CsCl-type NiAl Σ3 (112)[11̄0] symmetric tilt boundary with Ti replacing Al, 2.49 at/nm² of solute
functional: r2SCAN meta-GGA
shortest Ti–Ni interatomic distance: 2.44 angstrom
shortest Ti–Al interatomic distance: 2.85 angstrom
additional expansion perpendicular to the boundary plane vs. the clean boundary: 0.03 angstrom